Simulation summary

We ran LAK on r²SCAN geometries on a Ga atom (neighbours O at 1.86, 1.87, 1.89, 1.92 and 2.13 Å; nearest metal Ga at 2.88 Å; 2.5 Å from the defect) at interstitial H (charge +1; as a hydroxyl; nearest metals Ga at 2.5 Å, In at 2.6 Å, In at 2.7 Å, In at 2.9 Å and Ga at 2.9 Å) in amorphous InGaZnO4 (remark: such values missed their lab check; a learned potential made the glass; includes a lasting rearrangement of the glass) and found that its ⁷¹Ga quadrupolar coupling constant C_Q is 9.2 MHz and its ηQ is 0.30. When a Ga atom (bonded to 4 O; 2.54 Å from the defect) at interstitial H (charge -1; as a hydroxyl; nearest metals Zn at 2.2 Å, Ga at 2.5 Å, Ga at 2.7 Å, In at 2.8 Å and Ga at 3.0 Å) in amorphous oxide with a metal composition of In:Ga:Zn = 1:3:2 is calculated with HSE06 on r²SCAN geometries (remark: such values missed their lab check; a learned potential made the glass; it may ionize in a larger cell; metals trap two of the electrons, and in HSE06 such forms are almost never as stable as charge +1; includes a lasting rearrangement of the glass), the ⁷¹Ga quadrupolar coupling constant C_Q is -17.8 MHz. When a Ga atom (neighbours O at 1.84, 1.86, 1.87 and 1.89 Å; nearest metal Ga at 3.02 Å; 3.1 Å from the defect) at interstitial H (charge +1; as a hydroxyl; nearest metals In at 2.7 Å, Ga at 2.7 Å, In at 2.7 Å, Ga at 2.8 Å and In at 2.9 Å) in amorphous In-Ga oxide (In:Ga = 1:1) is calculated with LAK on r²SCAN geometries (remark: such values missed their lab check; a learned potential made the glass; includes a lasting rearrangement of the glass), the ⁷¹Ga quadrupolar coupling constant C_Q is -13.9 MHz and the ηQ is 0.43. When a Ga atom (bonded to 5 O; 3.26 Å from the defect) at interstitial H (charge +1; as a hydroxyl; nearest metals Zn at 2.4 Å, Ga at 2.5 Å, In at 2.6 Å, In at 2.9 Å and Ga at 3.0 Å) in amorphous oxide with a metal composition of In:Ga:Zn = 3:2:1 is calculated with DFT-r2SCAN (remark: such values missed their lab check; a learned potential made the glass), the ⁷¹Ga quadrupolar coupling constant C_Q is -8.5 MHz and the ηQ is 0.72. We ran HSE06 on r²SCAN geometries on a Ga atom (bonded to 4 O and 1 H; to 5 O without the defect; 1.73 Å from the defect) at an O vacancy holding one H (charge +1; as H on metal; the missing O was bonded to 3 Ga; nearest metals Ga at 1.7 Å, Ga at 1.8 Å, Ga at 2.4 Å, Ga at 3.0 Å and Ga at 3.1 Å) in amorphous Ga2O3 (remark: such values missed their lab check; a learned potential made the glass; includes a lasting rearrangement of the glass) and found that its ⁷¹Ga quadrupolar coupling constant C_Q is 21.4 MHz. We ran DFT-r2SCAN on a Ga atom (bonded to 4 O; to 5 O without the defect; 2.31 Å from the defect) at an O vacancy holding one H (charge +1; as H on metal; the missing O was bonded to 3 Ga; nearest metals Ga at 1.9 Å, Ga at 2.3 Å, Ga at 2.3 Å, Zn at 2.5 Å and Ga at 3.4 Å) in amorphous oxide with a metal composition of In:Ga:Zn = 1:2:1 (remark: such values missed their lab check; a learned potential made the glass) and found that its ⁷¹Ga quadrupolar coupling constant C_Q is -20.5 MHz and its ηQ is 0.66. We ran HSE06 on r²SCAN geometries on a Ga atom (with a share of the trapped electrons; neighbours O at 1.91, 1.92 and 1.94 Å; nearest metal Ga at 2.40 Å; 2.02 Å from the defect) at an O vacancy holding one H (charge -1; as H on metal; the missing O was bonded to 2 Ga and 1 Zn; nearest metals Ga at 1.3 Å, Ga at 2.0 Å, Zn at 2.1 Å, Ga at 3.1 Å and Ga at 3.3 Å) in amorphous ternary oxide containing gallium and zinc in a mole ratio of 2 to 1 (remark: such values missed their lab check; a learned potential made the glass; metals trap two of the electrons, and in HSE06 such forms are almost never as stable as charge +1) and found that its ⁷¹Ga quadrupolar coupling constant C_Q is -19.4 MHz and its ηQ is 0.54. We ran HSE06 on r²SCAN geometries on a Ga atom (bonded to 4 O; to 5 O without the defect; 3.69 Å from the defect) at interstitial H (charge -1; as a hydroxyl; nearest metals Ga at 2.3 Å, In at 2.5 Å, In at 2.7 Å, In at 2.9 Å and Zn at 3.2 Å) in amorphous oxide with a metal composition of In:Ga:Zn = 2:2:1 (remark: such values missed their lab check; a learned potential made the glass; metals trap two of the electrons, and in HSE06 such forms are almost never as stable as charge +1) and found that its ⁷¹Ga quadrupolar coupling constant C_Q is -18.1 MHz. When a Ga atom (bonded to 4 O at 1.83 to 1.91 Å) in amorphous In-Ga-Zn oxide (In:Ga:Zn = 2:1:1) (defect-free, quenched sample 4) is calculated with HSE06 on r²SCAN geometries (remark: such values missed their lab check; a learned potential made the glass), the ⁷¹Ga quadrupolar coupling constant C_Q is 18.1 MHz. When a Ga atom (bonded to 4 O; 3.91 Å from the defect) at an O vacancy holding two H (charge +2; as one H on metal and a hydroxyl; the missing O was bonded to 2 In, 1 Ga and 1 Zn; nearest metals Ga at 1.8 Å, In at 2.2 Å, Zn at 2.5 Å, In at 2.5 Å and In at 3.6 Å) in amorphous In-Ga-Zn oxide (In:Ga:Zn = 2:3:1) is calculated with HSE06 on r²SCAN geometries (remark: such values missed their lab check; a learned potential made the glass), the ⁷¹Ga quadrupolar coupling constant C_Q is -21.3 MHz. When a Ga atom (bonded to 4 O; 3.71 Å from the defect) at interstitial H (charge -1; as H on metal; nearest metals In at 1.9 Å, In at 1.9 Å, Zn at 3.5 Å, Zn at 3.5 Å and In at 3.6 Å) in amorphous oxide with a metal composition of In:Ga:Zn = 4:2:3 is calculated with LAK on r²SCAN geometries (remark: such values missed their lab check; a learned potential made the glass; usually not the lowest form at this charge; includes a lasting rearrangement of the glass), the ⁷¹Ga quadrupolar coupling constant C_Q is 14.5 MHz. When a Ga atom (bonded to 5 O; 3.74 Å from the defect) at an O vacancy holding one H (charge -1; as H on metal; the missing O was bonded to 3 Ga; nearest metals Ga at 1.5 Å, Ga at 1.6 Å, Ga at 2.1 Å, Ga at 2.7 Å and Ga at 3.4 Å) in amorphous oxide with a metal composition of In:Ga:Zn = 1:4:1 is calculated with LAK on r²SCAN geometries (remark: such values missed their lab check; a learned potential made the glass; metals trap two of the electrons, and in HSE06 such forms are almost never as stable as charge +1), the ⁷¹Ga quadrupolar coupling constant C_Q is 16.2 MHz.